Calculated properties

| compound | space group | functional | m_h* along [101̄] [m_e] | effective mass of holes in a direction inclined at 10° to [101] [m_e] | effective mass of holes in the b direction [m_e] |
|---|---|---|---|---|---|
| Na₂SiS₃ | P2₁/c | DFT-r2SCAN | 2.0 | 3.6 | 3.9 |